Calculated properties

At the PBEsol level, La1 Ru4 Y1 (space group F-43m, no. 216) shows an electronic density of states near the Fermi level (within about 0.2 eV) of 1.302 states/eV per atom, a Drude plasma energy ħω_p averaged over directions of 3.664 eV and a direction-averaged ρλ of 12.24 10⁻¹⁶ Ω m².

According to PBEsol, Mo1 P3 Sn1 Ta3 (space group Amm2, no. 38) (on the lattice of Ta3MoAsP3) has an electronic density of states near the Fermi level (within about 0.2 eV) of 0.380 states/eV per atom.